DFT results

[GGA-PBEsol] hexagonal Zr₄RuAlN₂ in #187 (remark: without LO-TO splitting): highest Γ-point phonon frequency = 512 cm^-1
[r²SCAN] Cd2Zn4TeSSe4 in P1: speed of sound (longitudinal, polycrystalline) = 4.122 km s⁻¹, polycrystalline shear wave velocity = 2.114 km s⁻¹, elastic-constant Debye temperature TD = 241.2 K
[GGA-PBEsol] orthorhombic K₂SnGeTe₄ in #42: E_f = -0.4 eV atom⁻¹
[LAK] trigonal RbHgBiBr₆ in #149 (remark: doubtful: it includes the strain energy of another functional's geometry): E_f = -1.1 eV atom⁻¹